r2SCAN+rVV10 gives the reaction O-H* + Hf(NMe2)4 → O-Hf(NMe2)3* + HNMe2 (Hf(NMe2)4 = tetrakis(dimethylamido)hafnium) at a full inhibitor layer of tris(dimethylamino)(methyl)silane (bound by SiMe(NMe2)3 + H* → SiC5H15N2* + C2H7N; 1.4 per nm²) on amorphous SiO2 with 4.1 OH per nm² (1.45 nm² cell) (remark: not checked against measurements; one patch of a glass that a learned potential made; the slab has a lower form) a TS energy relative to separated reactants of -0.46 eV, an energy barrier with respect to the adsorbed state of 0.49 eV, a reaction energy from the separated reactants to the adsorbed products of -1.21 eV and a reaction energy to the fully separated products, referenced to the separated reactants of -0.84 eV.

r2SCAN+rVV10 predicts that the reaction Ru(cymene)(chd) → C16H21Ru* + H* (by C-H scission; Ru(cymene)(chd) = (1,3-cyclohexadiene)(p-cymene)ruthenium) at a full inhibitor layer of aniline (bound by aniline → C6H6N* + ½ H2; 1.9 per nm²), less one molecule per cell, on bare Ru(0001) slab (A = 1.57 nm² per cell) (remark: not checked against measurements; a higher saddle may lie on the way) has a TS energy relative to separated reactants of -2.28 eV and a shift of the transition-state energy by the inhibitor, inhibited less uninhibited surface, each at its best site of 0.09 eV.

rev-vdW-DF2//r2SCAN+rVV10 gives the reaction O-H* + MoO2Cl2 → O-MoO2Cl* + HCl at a full inhibitor layer of aniline (bound by aniline + OH* → C6H6N* + H2O; 4.2 per nm²) on a-HfO$_{2}$ with a surface OH coverage of 6.7 per nm² (A = 1.19 nm² per cell) (remark: not checked against measurements; an unconfirmed saddle; one patch of a glass that a learned potential made) a TS energy relative to separated reactants of 0.34 eV, an energy barrier with respect to the adsorbed state of 0.69 eV and a shift of the transition-state energy by the inhibitor, inhibited less uninhibited surface, each at its best site of 1.14 eV.

ωB97M-V//r2SCAN+rVV10 predicts that the reaction Mo(CO)6 → Mo(CO)5* + CO at a full inhibitor layer of acetic acid (bound by AcOH + OH* → C2H3O2* + H2O; 5.4 per nm²) on a-Al$_{2}$O$_{3}$ with a surface OH coverage of 7.2 per nm² (A = 1.11 nm² per cell) (remark: not checked against measurements; a surface atom is drawn up, over an unknown barrier; an unconfirmed saddle; one patch of a glass that a learned potential made; the reference layer relaxed to a lower form; the slab has a lower form) has a TS energy relative to separated reactants of 1.97 eV and an energy barrier with respect to the adsorbed state of 2.61 eV.

rev-vdW-DF2//r2SCAN+rVV10 predicts that the reaction Mo(NMe2)4 → C8H23MoN4* + H* (by C-H scission; Mo(NMe2)4 = tetrakis(dimethylamido)molybdenum) on bare W(110) slab (A = 1.13 nm² per cell) (remark: r2SCAN+rVV10 missed its lab check on barriers; other bonds change too) has a TS energy relative to separated reactants of -3.82 eV.

optB88-vdW//r2SCAN+rVV10 predicts that the reaction MoCl5 → MoCl4* + Cl* at a full inhibitor layer of (dimethylamino)trimethylsilane (bound by SiMe3(NMe2) → SiC5H14N* + ½ H2; 2.0 per nm²) on bare Mo(110) (1.54 nm² cell) (remark: not checked against measurements; from a constrained structure, not a true saddle; the inhibitors move aside, over an unknown barrier) has a TS energy relative to separated reactants of -5.71 eV.

ωB97M-V//r2SCAN+rVV10 predicts that the reaction N-H* + Ru(tmm)(CO)3 → N-Ru(CO)3(tmm·H)* (Ru(tmm)(CO)3 = tricarbonyl(trimethylenemethane)ruthenium) at a full inhibitor layer of benzoic acid (bound by PhCOOH + NH2* → C7H5O2* + NH3; 4.3 per nm²), less one molecule per cell, on amorphous Si3N4 with 4.3 NH2 and 4.3 NH per nm² (1.16 nm² cell) (remark: not checked against measurements; from a constrained structure, not a true saddle; its edge-sharing tetrahedra may be unusually reactive; one patch of a glass that a learned potential made; the slab has a lower form; the true top may be higher) has a TS energy relative to separated reactants of 2.04 eV, an energy barrier with respect to the adsorbed state of 2.69 eV and a shift of the transition-state energy by the inhibitor, inhibited less uninhibited surface, each at its best site of 1.49 eV.